DFT results

| formula | space group | system | method | remark | result |
|---|---|---|---|---|---|
| ZrB2 | P6/mmm | dissolved Li, rich limits set by the pure elements or spontaneous vacancies, ignoring other compounds | RPBE on r2SCAN geometries | the same calculation in r2SCAN missed its lab check; may not be converged with the cell's size; this route is in doubt | equilibrium activation energy Q for diffusion via Zr vacancies in the Zr-rich limit, measured from its lowest-energy site 9.78 eV; activation energy for Zr-vacancy-mediated diffusion at equilibrium under B-rich conditions, referenced to the most stable site 6.79 eV |
| ZrC | Fm-3m | dissolved Fe, rich limits set by the pure elements or spontaneous vacancies, ignoring other compounds | DFT (r2SCAN) | this method missed its lab check; this route is in doubt | equilibrium activation energy Q for diffusion via Zr vacancies in the Zr-rich limit, measured from its lowest-energy site 9.68 eV; activation energy for Zr-vacancy-mediated diffusion at equilibrium under C-rich conditions, referenced to the most stable site 8.50 eV |
| ZrN | Fm-3m | dissolved Y, rich limits set by the pure elements or spontaneous vacancies, ignoring other compounds | PBEsol on r2SCAN geometries | the same calculation in r2SCAN missed its lab check | equilibrium activation energy Q for diffusion via Zr vacancies in the Zr-rich limit, measured from its lowest-energy site 7.49 eV; activation energy for Zr-vacancy-mediated diffusion at equilibrium under N-rich conditions, referenced to the most stable site 4.52 eV |
| zirconium disilicide (ZrSi₂) | Cmcm | solute Re atoms, rich limits set by the pure elements or spontaneous vacancies, ignoring other compounds | optB86b-vdW on r2SCAN geometries | the same calculation in r2SCAN missed its lab check; this route is in doubt | equilibrium activation energy Q for diffusion via Zr vacancies in the Zr-rich limit, measured from its lowest-energy site 9.64 eV; activation energy for Zr-vacancy-mediated diffusion at equilibrium under Si-rich conditions, referenced to the most stable site 5.62 eV |